First-principles data

* trigonal Gd1 O3 Y1 (P3m1): HSE06 hybrid DFT magnetic moment 1.40 μ_B/atom
* orthorhombic Bi1 Fe1 O6 Pb1 Ti1 (Imm2), (100)-plane biaxial strain: -1.5%: GGA-PBEsol magnetic moment 0.50 μ_B/atom
* Mn5Si3 (P63/mcm), on the lattice of Nb5Si3: GGA-PBE magnetic moment 1.79 μ_B/atom
* orthorhombic Co1 Ni3 Pd2 (Amm2), -3.6% biaxial strain in (001), no Poisson relaxation: vdW-DF-cx magnetic moment 0.72 μ_B/atom
* FePtNi2 (Pmm2), +0.75% uniaxial strain along [100]: GGA-PBEsol magnetic moment 1.18 μ_B/atom
* tetragonal O6 Ru1 Sr2 Ti1 (P4/mmm): r2SCAN meta-GGA (remark: doubtful) magnetic moment 0.20 μ_B/atom
* orthorhombic Mn1 O4 Se1 (Cmcm), FM ordering: WC magnetic moment 0.83 μ_B/atom
* cubic Al2 Pt1 Ti1 (Fm-3m), uniaxially strained by +0.5% along [110]: GGA-PBE magnetic moment 0.53 μ_B/atom